Simulation summary

DFT-HSE06 predicts that CaH4O2BrCl (space group Cm) has an electron effective mass of 0.47 m0. PET-MAD-S 1.6 (machine-learned potential) gives ClCsI6 (space group R-3m, No. 166) (remark: without LO-TO splitting) a highest Γ-point phonon frequency of 193 cm^-1. PBEsol+D3 predicts that SbNS2Cl6 (space group Immm) (at 1 GPa) has a lowest ω_opt(Γ) (< 0 if imaginary) of -26.45 cm^-1. DFT-r2SCAN predicts that K2MgS4Zr (space group P2/m, No. 10) has a ΔEf of -1.7 eV per atom. MACE-MPA-0 (machine-learned potential) gives K3Nb2O8Y (space group P-3m1, No. 164) a ΔEf of -2.7 eV per atom. DFT (LDA) gives LuIr2Al3 (space group P6/mmm) a DOS near EF (about ±0.2 eV) of 0.557 states/eV per atom. PET-OMAD-S (machine-learned potential) predicts that CdHgS4Zn2 (space group P-42m, No. 111) (+3.6% shear, axes [110] and [001]) has a strain energy of 3.035 meV/atom and a shearing stress (τ) of 1.223 GPa. DFT-HSE06 gives HgNa2SeSiTe3 (space group Cm, No. 8) a volume per atom of 31 Å³/atom.